Task: estimate the HSE06 result for Si on Zr's site next to Sr on Zr's site in monoclinic ZrO2 [P21/c] (charge -1, spin 1/2, about C1 symmetry, nucleus: Zr with 7 O at 2.08 to 2.27 Å, 2.27 Å from the atom with the most spin) (remark: this charge is never the stable one; the isotropic part is numerically unsure by about 3 MHz; the isotropic part lacks core polarization).
Answer: isotropic component of the ⁹¹Zr hyperfine tensor 10.7 MHz